DFT results

Q: What does r2SCAN give for Lu3Si5-contacted silicon at a doping level of 3×10²⁰/cm³?
A: The n-type barrier height φBn is 0.0320 eV, the depth of the Fermi level in the slab's own bands is 0.00 eV and the log₁₀ ρc,n is -9.38 Ω cm².

Q: What does r2SCAN give for an A-type PtSi2 contact on silicon doped to 2.5 × 10²⁰ cm⁻³?
A: The n-type barrier height φBn is 0.641 eV, the depth of the Fermi level in the slab's own bands is 0.00 eV, the log₁₀ ρc,n is -8.40 Ω cm² and the log₁₀(p-type contact resistivity ρc) is -8.98 Ω cm².

Q: What does r2SCAN give for Ti on H on 2-plane Si on GaP(110)?
A: The n-type barrier height φBn is 1.64 eV.

Q: What does LDA give for the Pt/1-layer BeTe/Si(110) heterostructure?
A: The n-type barrier height φBn is 1.06 eV, the work of separation W_sep is 1.54 J/m² and the FLP factor S is 0.14.

Q: What does LDA give for a contact with 2 atomic layers of AlP sandwiched between Ti and GaAs(110)?
A: The n-type barrier height φBn is 1.32 eV, the midgap state density (log10) is 13.62 per eV and cm² and the work of separation W_sep is 2.30 J/m².

Task: estimate the PBE result for a contact with 2 atomic layers of MgSe sandwiched between Pd and InP(110).
Answer: n-type barrier height φBn 1.02 eV, midgap state density (log10) 13.33 per eV and cm² and work of separation W_sep 0.879 J/m²

Task: estimate the PBE result for Al on 3-plane ZnS on GaP(110).
Answer: n-type barrier height φBn 1.74 eV, midgap state density (log10) 12.77 per eV and cm² and work of separation W_sep 1.11 J/m²

Q: What does PBE give for a contact with 3 atomic layers of MgS sandwiched between La and InP(110)?
A: The n-type barrier height φBn is 0.0374 eV and the work of separation W_sep is 1.05 J/m².

Q: What does r2SCAN give for Ir on GaP(110)?
A: The n-type barrier height φBn is 1.32 eV.

Q: What does PBE give for NiSi2 on Si, type A, 1/3 In in plane 2, doped to 2.5 × 10²⁰ cm⁻³?
A: The n-type barrier height φBn is 0.547 eV, the work of separation W_sep is 2.28 J/m², the depth of the Fermi level in the slab's own bands is 0.00 eV and the log₁₀(p-type contact resistivity ρc) is -9.07 Ω cm².

Q: What does PBEsol interface lineup with HSE06 bulk band edges including spin-orbit coupling give for Sc3Si5-contacted silicon at a doping level of 2.5×10²⁰/cm³?
A: The n-type barrier height φBn is 0.328 eV.

Task: estimate the PBE result for a contact with 3 atomic layers of AlP sandwiched between Ag and GaAs(110).
Answer: n-type barrier height φBn 1.25 eV, midgap state density (log10) 13.29 per eV and cm² and work of separation W_sep 1.44 J/m²

Task: estimate the r2SCAN result for a contact with 2 atomic layers of AlP sandwiched between Rh and GaP(110).
Answer: n-type barrier height φBn 1.61 eV

Q: What does LDA give for the Zr3Si5 contact to 2.5 × 10²⁰ cm⁻³ doped Si with 2/3 monolayer of Ga in atomic plane 1?
A: The n-type barrier height φBn is 0.201 eV, the work of separation W_sep is 2.95 J/m², the depth of the Fermi level in the slab's own bands is 0.00 eV and the log₁₀(p-type contact resistivity ρc) is -8.78 Ω cm².

Task: estimate the r2SCAN result for Ag on H on 1-plane Si on GaP(110).
Answer: n-type barrier height φBn 0.967 eV

Task: estimate the LDA result for an A-type IrSi2 contact on silicon doped to 3 × 10²⁰ cm⁻³.
Answer: n-type barrier height φBn 0.0545 eV, work of separation W_sep 2.75 J/m², depth of the Fermi level in the slab's own bands 0.00 eV, log₁₀ ρc,n -9.36 Ω cm² and log₁₀(p-type contact resistivity ρc) -8.66 Ω cm²